DFT results

Task: estimate the r2SCAN+rVV10 result for C15H9BrClF4IO3 [P-1, #2].
Answer: Br NQCC (absolute value) 561 MHz, frequency of the uppermost Br NQR line 281 MHz, Vzz(Cl) 8.26 ×10²¹ V/m², EFG asymmetry (Cl) 0.39, Cl NQCC (absolute value) 16.3 MHz and frequency of the uppermost Cl NQR line 8.37 MHz

Task: estimate the DFT-r2SCAN result for Mg2HfO4 [C2/m, #12].
Answer: Hf NQCC (absolute value) 2643 MHz and frequency of the uppermost Hf NQR line 547 MHz

Q: What does DFT-r2SCAN give for CaMgNi [P-62m, #189]?
A: The Mg NQCC (absolute value) is 3.04 MHz and the frequency of the uppermost Mg NQR line is 0.884 MHz.

Task: estimate the DFT-r2SCAN result for Mg3In2Bi [P4/mmm, #123].
Answer: Bi NQCC (absolute value) 330 MHz and frequency of the uppermost Bi NQR line 55.0 MHz

Task: estimate the r2SCAN+U result for CaMgMnO4F [C2/c, #15].
Answer: Mg NQCC (absolute value) 7.72 MHz, frequency of the uppermost Mg NQR line 2.28 MHz, Vzz(Mn) 2.11 ×10²¹ V/m², EFG asymmetry (Mn) 0.14, Mn NQCC (absolute value) 16.8 MHz and frequency of the uppermost Mn NQR line 5.02 MHz

Q: What does DFT-r2SCAN give for Zr2CoN [Cmcm]?
A: The N NQCC (absolute value) is 0.914 MHz and the frequency of the uppermost N NQR line is 0.694 MHz.

Task: estimate the DFT-r2SCAN result for Ba2LuRuO6 [Fm-3m, #225].
Answer: Lu NQCC (absolute value) 4.01 MHz, frequency of the uppermost Lu NQR line 0.860 MHz, Vzz(Ru) 0.006 ×10²¹ V/m², EFG asymmetry (Ru) 0.00, Ru NQCC (absolute value) 0.063 MHz and frequency of the uppermost Ru NQR line 0.019 MHz

Task: estimate the DFT-r2SCAN result for SrRuZn3 [C2/m, #12].
Answer: Ru NQCC (absolute value) 42.4 MHz and frequency of the uppermost Ru NQR line 11.6 MHz

Task: estimate the r2SCAN+rVV10 result for CaMgTe2 [R-3m].
Answer: Mg NQCC (absolute value) 0.564 MHz, frequency of the uppermost Mg NQR line 0.169 MHz, Vzz(Te) -1.28 ×10²¹ V/m² and EFG asymmetry (Te) 0.00

Task: estimate the DFT-r2SCAN result for Cu2Au4Al [I4/mmm, #139].
Answer: Al NQCC (absolute value) 1.67 MHz and frequency of the uppermost Al NQR line 0.501 MHz

Q: What does r2SCAN+rVV10 give for C11H22INO2 [P2_1, #4]?
A: The I NQCC (absolute value) is 123 MHz and the frequency of the uppermost I NQR line is 35.5 MHz.

Q: What does DFT-r2SCAN give for LaNiN3 [C2/m, #12]?
A: The Ni NQCC (absolute value) is 42.0 MHz and the frequency of the uppermost Ni NQR line is 22.3 MHz.

Task: estimate the r2SCAN+U+rVV10 result for TiRuCl6 [P31m, #157].
Answer: Ru NQCC (absolute value) 88.5 MHz and frequency of the uppermost Ru NQR line 26.5 MHz

Q: What does r2SCAN+rVV10 give for RbInThBr6 [P-31c, #163]?
A: The In NQCC (absolute value) is 29.4 MHz, the frequency of the uppermost In NQR line is 4.90 MHz, the Vzz(Th) is 5.02 ×10²¹ V/m², the EFG asymmetry (Th) is 0.00, the Th NQCC (absolute value) is 378 MHz and the frequency of the uppermost Th NQR line is 113 MHz.

Q: What does DFT-r2SCAN give for MoNiRu2 [P4/mmm, #123]?
A: The Ni NQCC (absolute value) is 1.00 MHz, the frequency of the uppermost Ni NQR line is 0.501 MHz, the Vzz(Ru) is 3.96 ×10²¹ V/m², the EFG asymmetry (Ru) is 0.03, the Ru NQCC (absolute value) is 44.1 MHz and the frequency of the uppermost Ru NQR line is 13.2 MHz.

Q: What does DFT-r2SCAN give for CuAsSe [P-3m1, #164]?
A: The As NQCC (absolute value) is 126 MHz, the frequency of the uppermost As NQR line is 62.9 MHz, the Vzz(Se) is 41.8 ×10²¹ V/m² and the EFG asymmetry (Se) is 0.00.

Task: estimate the r2SCAN+U result for Ruddlesden–Popper Sr2LaMn2O7.
Answer: La NQCC (absolute value) 0.329 MHz, frequency of the uppermost La NQR line 0.071 MHz, Vzz(Mn) 1.91 ×10²¹ V/m², EFG asymmetry (Mn) 0.00, Mn NQCC (absolute value) 15.2 MHz and frequency of the uppermost Mn NQR line 4.57 MHz

Task: estimate the DFT-r2SCAN result for Hf4Ni7Ge6 [Im-3m, #229].
Answer: Ge NQCC (absolute value) 34.6 MHz and frequency of the uppermost Ge NQR line 5.77 MHz

Task: estimate the DFT-r2SCAN result for CaZrWO6 [P-31c, #163].
Answer: Zr NQCC (absolute value) 23.8 MHz, frequency of the uppermost Zr NQR line 7.15 MHz, Vzz(W) 5.62 ×10²¹ V/m², EFG asymmetry (W) 0.00, Vzz(O) 1.23 ×10²¹ V/m² and EFG asymmetry (O) 0.17

Task: estimate the DFT-r2SCAN result for Nd3Ni6Ga2 [Im-3m, #229].
Answer: Ga NQCC (absolute value) 13.6 MHz and frequency of the uppermost Ga NQR line 6.82 MHz

Q: What does r2SCAN+U give for KMnF4·H2O [C2/c, #15]?
A: The O NQCC (absolute value) is 8.04 MHz and the frequency of the uppermost O NQR line is 2.22 MHz.

Q: What does r2SCAN+U give for ZnNiTiO(PO4)2 [Pnma]?
A: The Ni NQCC (absolute value) is 11.8 MHz, the frequency of the uppermost Ni NQR line is 6.46 MHz, the Vzz(Ti) is -2.11 ×10²¹ V/m², the EFG asymmetry (Ti) is 0.20, the Ti NQCC (absolute value) is 12.6 MHz and the frequency of the uppermost Ti NQR line is 2.69 MHz.

Task: estimate the DFT-r2SCAN result for V2NiGa [P4/mmm, #123].
Answer: Ni NQCC (absolute value) 13.6 MHz, frequency of the uppermost Ni NQR line 6.78 MHz, Vzz(Ga) -5.66 ×10²¹ V/m², EFG asymmetry (Ga) 0.00, Ga NQCC (absolute value) 23.4 MHz and frequency of the uppermost Ga NQR line 11.7 MHz

Q: What does DFT-r2SCAN give for LuGaTeO6 [P312, #149]?
A: The O NQCC (absolute value) is 6.14 MHz and the frequency of the uppermost O NQR line is 1.67 MHz.